First-principles data

When Cr replacing Ga in monoclinic Ga$_{2}$O$_{3}$ (Ga octahedral site, q=+1, 2 unpaired spins, no phonon scattering by free carriers, 1E20 cm-3) is calculated with HSE06 (partly with r2SCAN force constants) + T-matrix and Boltzmann transport (remark: the same calculation in r2SCAN missed its lab check on dopants that give free carriers; the defect's scattering is probably a little low; leaves out scattering by the defect's spin or reorientation; the change in the bonds probably reaches beyond the atoms calculated), the mode-averaged phonon-defect scattering rate at 1.5 THz with only the interatomic force constants (IFCs) perturbed is 9.6 ns⁻¹, the mode-averaged phonon-defect scattering rate at 2 THz with only the interatomic force constants (IFCs) perturbed is 60 ns⁻¹, the mode-averaged phonon-defect scattering rate at 3 THz with only the interatomic force constants (IFCs) perturbed is 51 ns⁻¹, the mode-averaged phonon-defect scattering rate at 4 THz with only the interatomic force constants (IFCs) perturbed is 37 ns⁻¹ and the mode-averaged phonon-defect scattering rate at 6 THz with only the interatomic force constants (IFCs) perturbed is 39 ns⁻¹.

We ran r2SCAN + T-matrix and Boltzmann transport on substitutional Mg in diamond (C) (neutral defect with 2 unpaired electrons, concentration 1 × 10²⁰ cm⁻³) (remark: this method missed its lab check; leaves out scattering by the defect's spin or reorientation; rough, as its spin state depends on the k-points; rough, as a distortion around the defect is nearly unstable; sensitive to a small gap between the defect's levels) and found that its mode-averaged phonon-defect scattering rate at 4 THz with only the interatomic force constants (IFCs) perturbed is 1600 ns⁻¹, its mode-averaged phonon-defect scattering rate at 6 THz with only the interatomic force constants (IFCs) perturbed is 39 ns⁻¹, its mode-averaged phonon-defect scattering rate at 8 THz with only the interatomic force constants (IFCs) perturbed is 68 ns⁻¹, its mode-averaged phonon-defect scattering rate at 12 THz with only the interatomic force constants (IFCs) perturbed is 380 ns⁻¹, its mode-averaged phonon-defect scattering rate at 16 THz with only the interatomic force constants (IFCs) perturbed is 250 ns⁻¹ and its mode-averaged phonon-defect scattering rate at 24 THz with only the interatomic force constants (IFCs) perturbed is 170 ns⁻¹.